DFT results

clean (100) surface of TiN, reaction Mo(PhEt)2 → Mo(PhEt)* + PhEt* (Mo(PhEt)2 = bis(ethylbenzene)molybdenum) at a full inhibitor layer of bis(dimethylamino)dimethylsilane (bound by SiMe2(NMe2)2 → SiC4H12N* + C2H6N*; 1.1 per nm²), supercell area of 1.78 nm² by optB88-vdW//r2SCAN+rVV10 (remark: not checked against measurements; from a constrained structure, not a true saddle) → barrier height measured from the adsorbed state 4.59 eV
β-Si3N4(0001) with 6.0 Si-H/nm² and 6.0 NH/nm², reaction N-H* + HfCl4 → N-HfCl3* + HCl, supercell area of 1.50 nm² by ωB97M-V//r2SCAN+rVV10 (remark: r2SCAN+rVV10 missed its lab check on barriers; a lower path may exist) → barrier height measured from the adsorbed state 2.27 eV, transition-state energy relative to the separated reactants 1.54 eV
hydroxylated α-cristobalite SiO2(101) surface with a single-silanol density of 4.9 OH/nm², etch step (*NH)3SiF + CH3F(g) → (*NH)2SiF2 + *NH(CH3) (CH3F breaking the Si-N back bond; NH in place of three of the site's O neighbours), cell area 1.63 nm² by RPBE//r2SCAN+rVV10 (remark: r2SCAN+rVV10 missed its lab check on barriers) → barrier height measured from the adsorbed state 2.85 eV, transition-state energy relative to the separated reactants 2.85 eV, reverse activation energy 2.46 eV
mono-H-terminated Si(100)-(2×1) (one H bonded to each dimer atom), etch step (*Ge)2(*GeH)SiF + HF(g) + H2O(g) → (*Ge)2SiF2 + *GeH2 + H2O(g) (HF breaking the Si-Ge dimer bond, with H2O as the proton's relay; Ge in place of three of the site's Si neighbours), cell area 1.18 nm² by HSE06-D3(BJ)//r2SCAN+rVV10 (remark: r2SCAN+rVV10 missed its lab check on barriers; a higher saddle may lie on the way; a lower path may exist; the saddle covers only a later part of the step) → barrier height measured from the adsorbed state 0.94 eV, transition-state energy relative to the separated reactants 0.22 eV
rebonded SB-stepped Si(001)-2×1 surface (otherwise bare), reaction H* + H* → H2(g) (recombinative desorption) at two neighbouring rebonded atoms at a step's foot (Ge-H and Ge-H), surface supercell of 4.73 nm² by r2SCAN+rVV10 (remark: this method missed its lab check on barriers; a structure isn't fully relaxed; the steps were kept buckled, though a level form with spins is lower in some methods) → barrier height 1.54 eV, barrier for the back reaction of the adsorbed products 0.15 eV
AlN(0001) with 0.75 ML OH and 0.25 ML H2O on the top-layer Al sites, etch step *Al + *OH + HF(g) + H2O(g) → *Al-F + H2O(g) + H2O(g) (HF turning OH into H2O, with H2O as the proton's relay), in-plane cell area of 1.00 nm² by RPBE//r2SCAN+rVV10 (remark: not checked against measurements; a lower path may exist; other bonds change too; the polar slab has an unscreened field; the surface is metastable, as it has a lower form) → activation barrier (from an intermediate) 0.90 eV, transition-state energy relative to the separated reactants 0.30 eV, transition-state energy relative to the adsorbed products 0.73 eV, maximum energy increase from any state to any later state along the reaction path, counting desorption 0.90 eV
amorphous HfO2 with 6.7 OH per nm², reaction O-H* + Hf(NO3)4 → O-Hf(NO3)3* + HNO3, 1.19 nm² cell by optB88-vdW//r2SCAN+rVV10 (remark: r2SCAN+rVV10 missed its lab check on barriers; a lower, reacted state exists; one patch of a glass that a learned potential made) → barrier height measured from the adsorbed state 0.86 eV
HfF4 in amorphous form, ligand transfer F* + SiCl4 → Cl* + SiFCl3, which hands Cl to a top Hf atom (originally bonded to 6 F), cell area 1.39 nm² by r2SCAN+rVV10 (remark: this method missed its lab check on barriers; one site of one small amorphous model) → barrier height measured from the adsorbed state 0.61 eV, transition-state energy relative to the separated reactants 0.09 eV, ETS − E_products(ads) 0.92 eV, highest overall barrier between any state and a later state, with the desorption step counted 0.61 eV